Y5Ru2 in C2/c, 99Ru Mössbauer spectrum | r²SCAN | ruthenium isomer shift referenced to metallic ruthenium 0.26 mm/s | e²qQ for Ru 0.41 mm/s | Vzz at the Ru nucleus 5.31 ×10²¹ V/m² | asymmetry parameter of the electric field gradient at Ru 0.70
Y3Ru2Zn9 in Immm, no. 71, Ru-99 Mossbauer data | r²SCAN | ruthenium isomer shift referenced to metallic ruthenium -0.38 mm/s | e²qQ for Ru -0.16 mm/s | Vzz at the Ru nucleus -2.04 ×10²¹ V/m² | asymmetry parameter of the electric field gradient at Ru 0.12
LaCu3Ru4O12 in Im-3, 99Ru Mössbauer spectrum | r²SCAN | ruthenium isomer shift referenced to metallic ruthenium -0.42 mm/s | e²qQ for Ru 0.09 mm/s | Vzz at the Ru nucleus 1.18 ×10²¹ V/m² | asymmetry parameter of the electric field gradient at Ru 0.00
ScRu2Sn in P4/mmm, no. 123, Ru-99 Mossbauer data | r²SCAN | ruthenium isomer shift referenced to metallic ruthenium -0.52 mm/s | e²qQ for Ru -0.28 mm/s | Vzz at the Ru nucleus -3.58 ×10²¹ V/m² | asymmetry parameter of the electric field gradient at Ru 0.00